[BLYP] Zr3Ti3CoSeS [P-6] (remark: doubtful: it includes the strain energy of another functional's geometry): mixing enthalpy with respect to P-62m Zr3Ti3CoSe2 and P-62m Zr3Ti3CoS2 = -0.107 meV/atom